monoclinic SnSiGe$_4$N$_8$ (Pm) by GGA-PBEsol (remark: doubtful) => hole mass (harmonic mean over directions) 4.053 m_e
orthorhombic Mg$_2$Na$_4$SeS$_3$ (Fmm2) by PBEsol+D3(BJ) (remark: doubtful) => hole mass (harmonic mean over directions) 2.574 m_e
In3GaSe4 (Pm), sheet, 2 layers by r2SCAN+D3(BJ) => hole mass (harmonic mean over directions) 2.368 m_e
NaSbTeSe (P2/m) by GGA-PBEsol (remark: doubtful) => hole mass (harmonic mean over directions) 0.539 m_e
Al1 Ga1 In3 N8 Y3 (C222, no. 21) by GGA-PBEsol (remark: doubtful) => hole mass (harmonic mean over directions) 0.637 m_e
willemite-II Si$_3$N$_4$ (I-43d) by GGA-PBEsol (remark: doubtful) => hole mass (harmonic mean over directions) 1.319 m_e
rhombohedral TiHfBiLiO$_6$ (R3) by LAK => hole mass (harmonic mean over directions) 2.411 m_e
GaAl5Sb5As (Pmm2) by GGA-PBE => hole mass (harmonic mean over directions) 0.260 m_e, energy of mixing from GaAl5As6 and GaAl5Sb6 in the Pmm2 structure 10.18 meV/atom
monoclinic ordered Sn$_{0.75}$Ge$_{0.25}$F$_2$ (C2) by GGA-PBE => hole mass (harmonic mean over directions) 1.914 m_e
tetragonal NbScO$_4$ (I-4m2) by GGA-PBEsol (remark: doubtful) => hole mass (harmonic mean over directions) 2.070 m_e
tetragonal ZrHfSiGeO$_8$ (I-4) by GGA-PBE => hole mass (harmonic mean over directions) 1.536 m_e, highest zone-centre vibration of the computed cell 820.8 cm⁻¹, energy of mixing from HfZrGe2O8 and HfZrSi2O8 in the I-4 structure 4.960 meV/atom
orthorhombic GaInCdSe$_4$ (P222) by DFT-LDA => hole mass (harmonic mean over directions) 0.234 m_e
orthorhombic ordered WS$_{1.5}$Te$_{0.5}$ (Pmc2$_1$), sheet, 1 monolayer by vdW-DF-C09 => hole mass (harmonic mean over directions) 2.843 m_e
monoclinic Ga$_4$Rb$_3$CsS$_8$ (C2) by PBE+D3 => hole mass (harmonic mean over directions) 1.727 m_e, energy of mixing from CsGaS2 and RbGaS2 in the C2/c structure 2.178 meV/atom
monoclinic ordered InSe$_{0.75}$S$_{0.25}$ (Cm) by PBE+D3(BJ) => hole mass (harmonic mean over directions) 0.138 m_e
rhombohedral Hf$_2$N$_2$ClBr (R3m) by PBE+D3(BJ) => hole mass (harmonic mean over directions) 1.108 m_e, shear modulus (Hill average) 25.60 GPa, Young's modulus (Hill average) 66.63 GPa, elastic constant C11 182.9 GPa, elastic constant C12 85.97 GPa
hexagonal Mg$_2$Rb$_2$Br$_3$I$_3$ (P-6m2) by BLYP+D3 => hole mass (harmonic mean over directions) 0.996 m_e, shear modulus (Hill average) 9.09 GPa, Young's modulus (Hill average) 23.77 GPa, elastic constant C11 37.13 GPa, elastic constant C12 13.81 GPa, elastic constant C13 8.58 GPa
2H-WTe$_2$ by GGA-PBE => hole mass (harmonic mean over directions) 0.475 m_e
tetragonal NbTa$_3$Ga$_4$O$_{16}$ (I-42m) by r²SCAN => hole mass (harmonic mean over directions) 1.337 m_e, energy of mixing from GaNbO4 and GaTaO4 in the I-4m2 structure 0.236 meV/atom
rhombohedral NbTaLiNaO$_6$ (R3) by GGA-PBE => hole mass (harmonic mean over directions) 2.813 m_e, shear modulus (Hill average) 52.29 GPa, Young's modulus (Hill average) 131.2 GPa, elastic constant C11 183.4 GPa, elastic constant C12 44.69 GPa, elastic constant C13 41.50 GPa
monoclinic PtHfS$_4$ (P2/m), sheet, 1 monolayer by GGA-PBEsol (remark: doubtful: the cell's symmetry or starting geometry may have kept it from a lower structure) => hole mass (harmonic mean over directions) 0.710 m_e
Sb2O2BrI (P4mm), sheet, 1 layer by RPBE+D3 => hole mass (harmonic mean over directions) 0.410 m_e
Cd5S3Te2 (I-4m2) by GGA-PBE (remark: doubtful) => hole mass (harmonic mean over directions) 0.185 m_e
cubic CdZnLi$_4$Cl$_8$ (F-43m) by GGA-PBE (remark: doubtful) => hole mass (harmonic mean over directions) 1.152 m_e
monoclinic SnCdI$_3$Br (Cm), sheet, 1 monolayer by DFT-LDA => hole mass (harmonic mean over directions) 0.709 m_e
monoclinic GaIn$_2$Se$_2$S (Cm) by PBE+D3 => hole mass (harmonic mean over directions) 0.158 m_e
cubic HfRbKCl$_6$ (F-43m) by r²SCAN (remark: doubtful) => hole mass (harmonic mean over directions) 1.557 m_e
orthorhombic SnO (Pmn2$_1$), sheet, 3-layer stack by PBE+D3(BJ) (remark: doubtful) => hole mass (harmonic mean over directions) 2.102 m_e
rhombohedral Ta$_2$LiNaO$_6$ (R3) by r2SCAN+D3(BJ) (remark: doubtful) => hole mass (harmonic mean over directions) 2.214 m_e
TaVMoO8, sheet by r²SCAN => hole mass (harmonic mean over directions) 4.626 m_e, energy of mixing from V2MoO8 and Ta2MoO8 as such sheets 6.514 meV/atom
cubic OsCaSrH$_6$ (F-43m) by PW91 (remark: doubtful) => hole mass (harmonic mean over directions) 6.462 m_e
monoclinic ordered Sc$_{0.5}$In$_{0.5}$N (C2/m) by DFT-LDA (remark: doubtful) => hole mass (harmonic mean over directions) 0.584 m_e